Simulation summary

We ran r2SCAN meta-GGA on N replacing O near the interface of an amorphous HfO2 layer on amorphous InGa3Zn2O8 (1.5 Å into the amorphous InGa3Zn2O8 from interface 1, at a site bonded to 2 Ga + 1 Hf) (remark: one site in one model; a nearby site is lower; a lower state of another sort isn't counted; includes a wider rearrangement of the stack; not converged with the cell's size; an unsure charge correction; its depth differs with its charge; the same calculation in HSE06 missed its lab check) and found that its Hubbard U of the defect level, U_eff, with q = +4 as the middle charge state is 0.32 eV and its Hubbard U of the defect level, U_eff, with q = +3 as the middle charge state is 0.21 eV.
When the etch step (*Ge)GeF3 → *GeF + GeF2(g) (GeF2 leaving) on H-terminated Ge(111) (one H per surface Ge atom) (1.25 nm² cell) is calculated with r2SCAN+rVV10 (remark: this method missed its lab check on barriers), the activation barrier is 1.10 eV and the overall energy barrier (largest increase from any state to a subsequent one, including desorption) is 1.21 eV.
We ran binary-encounter-Bethe (BEB) theory on G0W0 levels//ωB97X-D3(BJ) on gaseous PO2(OH) (name: hydroxodioxophosphorus) (remark: not checked against measurements) and found that its Maxwellian-averaged ionization rate coefficient at an electron temperature of 2 eV is 4.4e-17 m³/s, its Maxwellian-averaged ionization rate coefficient at an electron temperature of 3 eV is 5.8e-16 m³/s, its Maxwellian-averaged ionization rate coefficient at an electron temperature of 5 eV is 5.5e-15 m³/s and its Maxwellian-averaged ionization rate coefficient at an electron temperature of 10 eV is 3.7e-14 m³/s.
We ran optB88-vdW//rev-vdW-DF2 on the reaction TiCpCl3* → TiCl3* + (Cp)* on Al-terminated Al3Ti(110) precovered with 7.1 CH3 per nm² (1.4 nm² cell) (remark: the same calculation in rev-vdW-DF2 missed its lab check on clean surfaces' barriers; an adsorbed state may be short-lived; the layer has a lower arrangement that the search missed; the program warned about an electronic state; the layer rearranges into a lower form than its reference; the search may have missed a lower arrangement of the layer; the layer is metastable; only an estimate, as no saddle converged) and found that its transition-state energy relative to the adsorbed reactant is 3.76 eV.
We ran r2SCAN+rVV10 on rescaled r2SCAN geometries on vacancy-trapped boron in Ta in P42/mnm (the lowest of the inequivalent Ta sites, B next to 10 Ta, including the vacancy's formation, B taken from α-rhombohedral B) (remark: not checked against measurements) and found that its solution energy without ZPE correction is 0.97 eV.
We ran HSE06 hybrid DFT on a Re-for-Al substitution in corundum (Al2O3) (charge +1, spin 3/2, about C3 symmetry, nucleus: Al with 6 O at 1.85 to 1.98 Å, 3.53 Å from the atom with the most spin, mean of 3 alike) (remark: the sign means little, as η is near 1) and found that its ²⁷Al C_Q is -1.44 MHz and its quadrupolar asymmetry parameter η_Q is 0.94.
We ran r2SCAN+rVV10//rev-vdW-DF2 on the reaction Ni(acac)2* → Ni(acac)* + acac* on Al/Ni-terminated NiAl(110) precovered with 1.2 acac per nm² (1.64 nm² cell, acac: acetylacetonate) (remark: the same calculation in rev-vdW-DF2 missed its lab check on clean surfaces' barriers; the barrier may be far too high, as the path may not begin at the reactant's lowest pose; the path may rise further; only an estimate, as no saddle converged) and found that its transition-state energy relative to the adsorbed reactant is 0.83 eV and its transition-state energy referenced to the vapor-phase reactant is -1.56 eV.
When the gas-phase proton-transfer reaction BF(CH3)2 + HF → BF2CH3 + CH4 is calculated with ωB97X-D3(BJ), the Δ_rS(298 K, 1 bar) is 4.0 J/(mol K) and the ΣZPE(products) − ΣZPE(reactants) is 5.2 kJ mol⁻¹.
When an N atom (in Cl3H3N2W; bonded to 2 H and N; accepting an H bond from N, donating an H bond to Cl) of the adsorbed product of the step N-WCl4* + N2H4 → N-WCl3(NHNH2)* + HCl (earlier: WCl5 binds at N-H and loses Cl as HCl) on β-Si3N4(0001) surface with 6.0 NH2 and 6.0 NH groups per nm² (coverage 0.67 per nm²) is calculated with r2SCAN ΔSCF on r2SCAN+rVV10 geometries (remark: not checked against measurements; the product may have lower forms), the N 1s core-level shift with respect to N bound to 2 H and another N in gaseous N2H4 is -2.67 eV, the N 1s BE shift due to initial-state effects (ref. N bound to 2 H and N in N2H4 vapour) is -0.67 eV and the N 1s BE shift due to final-state effects (ref. N bound to 2 H and N in N2H4 vapour) is -2.00 eV.
We ran r2SCAN+rVV10 on tetragonal (P42/nmc) Hf0.5Zr0.5O2 with Se on 1.56% of the anion sites (stress-free, one quasi-random Hf16Zr16O63Se cell) (remark: this method missed its lab check; the tetragonal cell is distorted, and is tetragonal only on average) and found that its relative energy (polar Pca2_1 phase = 0) is 53.5 meV per formula unit.
We ran HISS on V_O near the interfaces of SiO2 on polar-terminated Al0.25Ga0.75N (5.8 Å into the amorphous SiO2 from interface 2, the N face, (000-1), of Al0.25Ga0.75N against SiO2, at a site bonded to 2 Si) (remark: one site in one model; a metastable level in HSE06; a nearby site is lower; a lower state of another sort isn't counted; not converged with the cell's size; the same calculation in HSE06 missed its lab check) and found that its +2/+1 trap level above the Al0.25Ga0.75N valence band edge is 1.84 eV.
We ran r2SCAN meta-GGA on Ge_3≡Ge• + OH near the SiO2/Ge(001) interface (1.0 Å into the Ge from interface 2) (remark: one site in one model; its depth differs with its charge; this method missed its lab check) and found that its equilibrium O-H bond length, charge state 0 is 0.972 Å, its harmonic ν(O-H) at charge state 0 is 3571 cm-1, its anharmonic O-H stretch wavenumber, charge state 0 is 3321 cm-1, its harmonic O-D stretch wavenumber at charge state 0 is 2600 cm-1 and its anharmonic ν(O-D), q = 0 is 2468 cm-1.
We ran RPBE//rev-vdW-DF2 on CH3OH* dissociation to CH3* + OH* on Ru(0001) with 0.6 p-cymene/nm² preadsorbed (1.59 nm² cell, cymene: p-cymene) (remark: not checked against measurements) and found that its energy change of the surface reaction, each species adsorbed on its own is -0.50 eV.
When an O atom (neighbours Ga at 1.87 Å (which has 4 O), Zn at 1.97 Å (4 O), Zn at 2.08 Å (4 O), Ga at 2.10 Å (5 O); 2.49 Å from the defect) at interstitial H (charge -1; as H on metal; nearest metals Ga at 1.7 Å, Zn at 1.8 Å, Ga at 2.8 Å, Ga at 3.0 Å and Ga at 3.1 Å) in amorphous multicomponent oxide with In, Ga and Zn cations in a mole ratio of 1:4:1 is calculated with r2SCAN meta-GGA (remark: not checked against measurements; a learned potential made the glass; usually not the lowest form at this charge; without the cell's charged background, about 0.2 eV higher per unit of positive charge; with the core hole its sign may differ), the O 1s binding energy shift in the initial-state approximation, relative to the O mean in the pristine film is -0.10 eV and the defect-induced initial-state shift in the O 1s binding energy of the same atom is -0.63 eV.
We ran ωB97X-D3(BJ) on the encounter complex of InCl3 and (CH3)2NNH2 in the gas-phase protolysis yielding In(CH3N(CH3)NH)Cl2 and HCl (singlet) and found that its ΔS with respect to the free reactants at 298 K and 1 bar is -173.6 J/(mol K) and its Hirshfeld group charge Q of the atoms originating from the first reactant is -0.31 e.
We ran r2SCAN + Kubo-Greenwood on PBEsol geometries on amorphous Ru36W54N10 (a-Ru36W54N10) (melt-quenched, atoms at rest) (remark: this method missed its lab check on glasses; a learned potential made the glass) and found that its ρ_0 is 137 μΩ-cm.
When an O atom (bonded to 3 In and 1 Ga; 3.24 Å from the defect) at an O vacancy (charge 0; the missing O was bonded to 2 In and 2 Ga; nearest metals Ga at 1.7 Å, In at 2.3 Å, Ga at 2.4 Å, In at 2.5 Å and Ga at 3.5 Å) in a-InGaO (In:Ga = 3:1) is calculated with HSE06 on r2SCAN geometries (remark: such values missed their lab check; a learned potential made the glass; the structure isn't a minimum in HSE06; it may ionize in a larger cell), the C_Q(¹⁷O) is -3.39 MHz.
We ran LAK ΔSCF on r2SCAN geometries on an O atom (neighbours Ga at 1.87 Å (which has 4 O), Zn at 2.03 Å (4 O), In at 2.19 Å (4 O); 2.61 Å from the defect) at interstitial H (charge -1; as H on metal; nearest metals Ga at 1.6 Å, In at 1.9 Å, Ga at 2.9 Å, In at 3.3 Å and Ga at 3.4 Å) in amorphous multicomponent oxide with In, Ga and Zn cations in a mole ratio of 2:3:1 (remark: not checked against measurements; a learned potential made the glass; usually not the lowest form at this charge; includes a lasting rearrangement of the glass; without the cell's charged background, about 0.2 eV higher per unit of positive charge) and found that its O 1s XPS binding energy shift vs. the mean over O atoms in the defect-free film is -0.43 eV.
We ran rev-vdW-DF2 on the band of the Si-O stretch of OH bonded to Si (the lower in wavenumber of 2 such; one mode per cell) at the reacting site after the step O-H* + O-MoOCl3* → (O)2MoOCl2* + HCl (earlier: MoOCl4 binds at O-H and loses Cl as HCl) on amorphous SiO2 slab bearing 4.1 OH per square nanometer of surface (1.5 nm² cell) (remark: such values missed their lab check in r2SCAN+rVV10; one small patch, and a learned potential made the glass; the product may have lower forms) and found that its vibrational frequency in the harmonic approximation is 892 cm-1.
When self-trapped holes (a peroxide at charge +2) in amorphous InGaZnO4 (cooled at 3 K/ps) (on atoms within a few Å of an O site at the top of the valence band, originally bonded to Ga at 1.86 Å, Zn at 2.01 Å, Ga at 2.08 Å, Zn at 2.16 Å) is calculated with r2SCAN meta-GGA (remark: a learned potential made the glass; not checked against measurements, and a related check on crystals missed; a single hole may be bound too weakly; one site in one model; includes a lasting rearrangement of the glass; the holes would rather be in the valence band), the effective correlation energy U is -0.29 eV.
We ran rev-vdW-DF2 on the band of the skeletal bend at N bonded to two C and two Mo (mixed with the symmetric Mo-N stretch of N bonded to two C and two Mo; rock of CH3 bonded to N; the higher in wavenumber of 2 such; one mode per cell) at the reacting site after the step SiMe3(NMe2) → SiMe3* + NMe2* on O-covered Mo(110) (2×1, 0.5 ML, threefold hollows) (1.1 nm² cell) (remark: such values missed their lab check in r2SCAN+rVV10; the product may have lower forms) and found that its vibrational frequency in the harmonic approximation is 523 cm-1.
When C at a Σ = 19 (116)[1-10] symmetric tilt GB in body-centred cubic W (one solute atom per 0.62 nm²) is calculated with DFT (PBEsol) (remark: only its sign in r2SCAN was checked against measurements), the free-surface minus interface segregation energy per solute atom (Rice-Wang, negative = embrittling), with the solute at its as-cleaved surface site is -0.19 eV.
When an O atom (bonded to 3 In and 1 Ga at 2.09 to 2.51 Å) in a-InGaO (In:Ga = 1:1) (defect-free, quenched sample 8) is calculated with r2SCAN with semicore states (remark: such values missed their lab check; a learned potential made the glass), the C_Q(¹⁷O) is -3.61 MHz.
When hydrogen interstitial defect in a-In-Sn-O, In/Sn = 5/1 (155-atom sample no. 1, Fermi level at the conduction band minimum, against ½H2) is calculated with HSE06 (relaxed in HSE06) (remark: a learned potential made the glass; the activation energy is too high, to judge by measurements on In-Ga-Zn oxides), the ΔE_f(min) + ΔE_m(long-range) for charge state +1 is -0.37 eV.
When an additional ruthenium atom in the amorphous TeO2 matrix (charge +2, Fermi level at mid-gap, mean over cells' lowest sites) is calculated with PBEsol on r2SCAN geometries (remark: not checked against measurements; a learned potential made the glass), the E_sol vs. bulk Ru is 1.67 eV and the formation energy with μ_Ru set to the energy of an isolated Ru atom is -6.10 eV.
When [Mo(C2H3O2)(OH)3(H2O)2]⁰(aq) (distorted octahedral, triplet, ligand bound by 1 carboxyl O; ligand, in any protonation state: acetate) is calculated with B3LYP-D4/C-PCM with no outer waters, the Mo–O(carboxyl) bond length is 2.064 Å, the shortest Mo–OH bond length is 1.900 Å, the longest Mo–O(hydroxide) bond length is 1.957 Å, the minimum Mo–O(H2O) bond distance is 2.198 Å and the longest Mo–water bond distance is 2.331 Å.
When the complex formed by a B-for-Mg substitution and a Ti-for-Mg substitution in MgO (charge +2, spin 1/2, about C1 symmetry, nucleus: O with 1 Ti at 2.09 Å and 5 Mg at 2.11 to 2.12 Å, 2.09 Å from the atom with the most spin) is calculated with HSE06 hybrid DFT, the oxygen-17 hyperfine interaction tensor eigenvalue closest to zero is 4.67 MHz, the intermediate-magnitude principal value of the ¹⁷O hyperfine tensor is 5.13 MHz, the ¹⁷O A-tensor eigenvalue of largest magnitude is -7.05 MHz and the core contribution to the ¹⁷O Fermi contact term is 1.87 MHz.
When the reaction Al(CH3CH(CH2)CH3)(acac)* → Al(CH3CH(CH2)CH3)* + acac* on Al-terminated Ni2Al3(10-11) (acac: acetylacetonate) is calculated with optB88-vdW//rev-vdW-DF2 (remark: the same calculation in rev-vdW-DF2 missed its lab check), the transition-state energy relative to the adsorbed reactant is 1.44 eV.
When the complex formed by a F-for-O substitution and a F-for-O substitution in HfZrO4 in Pc (polar orthorhombic phase, Hf and Zr in alternate (001) planes, charge -1, spin 1/2, on the O site with 1 Hf and 2 Zr at a mean 2.11 Å and the O site with 1 Hf and 2 Zr at a mean 2.11 Å, about C1 symmetry, nucleus: O with 2 Hf at 2.12 to 2.23 Å and 2 Zr at 2.12 to 2.26 Å, 3.85 Å from the atom with the most spin) is calculated with r2SCAN on HSE06 geometries (remark: this charge is never the stable one), the ¹⁷O quadrupolar coupling constant C_Q is -1.58 MHz and the N↑ − N↓ in the atom's Voronoi cell is 0.059 electrons.
We ran r2SCAN meta-GGA on the complex formed by a Lu-for-Hf substitution and a Ti-for-Hf substitution in m-HfO2 (charge -1) and found that its Bader charge on a single O atom at 0.7 Å from the defect centre is -1.21 e, its Bader charge on a single O atom at 2.3 Å from the defect centre is -1.26 e, its Bader charge on a single O atom at 2.4 Å from the defect centre is -1.25 e, its Bader charge on a single O atom at 2.5 Å from the defect centre is -1.37 e, its Bader charge on a single O atom at 2.9 Å from the defect centre is -1.31 e and its O Bader charge (mean of 2 atoms, 3.0 Å from defect centre) is -1.33 e.
We ran r2SCAN-D4//ωB97X-D3(BJ) on the gas-phase ligand exchange W((CH3)3CN)2(N(CH3)2)2 + SiH2Cl2 → W((CH3)3CN)2(N(CH3)2)Cl + SiH2ClN(CH3)2 (remark: not checked against measurements) and found that its enthalpy of reaction at 298 K is -47.7 kJ mol⁻¹.
We ran r2SCAN+rVV10 on the reaction GeH3CH3(g) → GeH2CH3* + H* (dissociative adsorption) at facing atoms of two dimer rows (bare Si and bare Si) on clean Si(001)-2x1 (2.36 nm² cell) (remark: a state with two lone dangling bonds may have a lower, spin-polarized form) and found that its bond distance of the new Ge-Si bond in the product state is 2.38 Å and its bond distance of the new H-Si bond in the product state is 1.49 Å.